Computed values

According to r2SCAN ΔSCF on r2SCAN+rVV10 geometries, a C atom (bonded to 2 H, C and Ru, and to 3 Mo of the surface) of intact adsorbed (2,4-dimethylpentadienyl)(ethylcyclopentadienyl)ruthenium on bare Mo(110) (coverage 0.89 per nm²) (remark: its lab check passed, but had no case like this; partly dissociated, with a bond stretched by over 18%) has an EB(C 1s) (EF = 0, calibrated to one experimental line) of 284.94 eV.
According to PBEsol ΔSCF on r2SCAN+rVV10 geometries, a C atom (in C8H25N4Sn; bonded to 3 H and N; one of 8 alike) of reacted Sn(NMe2)4 (turned into C8H25N4Sn (with H from the slab, on O)) on amorphous SiO2 surface with OH at an areal density of 4.1 nm⁻² (surface coverage 0.69 nm⁻²) (remark: its lab check passed, but had no case like this; one small patch, and a learned potential made the glass; the surface is metastable, as it has a lower form; other products may be lower) has a BE(C 1s) relative to E_vac of the surface prior to adsorption (single-line experimental calibration) of 291.18 eV.
According to r2SCAN ΔSCF on r2SCAN+rVV10 geometries, a C atom (bonded to O and Mo, and to O of the surface) of intact adsorbed Mo(CO)6 on OH-terminated m-HfO2(-111) (terminal OH: 2.3 nm⁻², bridging OH: 2.3 nm⁻²) (surface coverage 0.76 nm⁻²) (remark: its lab check passed, but had no case like this; a bond of the surface opens; less sure, as electrons probably drifted into a level that the hole pulls down) has a BE(C 1s) relative to E_vac of the surface prior to adsorption (single-line experimental calibration) of 292.17 eV.
According to r2SCAN ΔSCF on r2SCAN+rVV10 geometries, a C atom (bonded to N and 3 C) of intact adsorbed tBuNH2 on O(2×2)/Ru(0001) surface with hcp-site O at 1/4 ML coverage (surface coverage 0.99 nm⁻²) (remark: its lab check passed, but had no case like this; the hole is probably overscreened in this small cell) has an EB(C 1s) (EF = 0, calibrated to one experimental line) of 286.03 eV.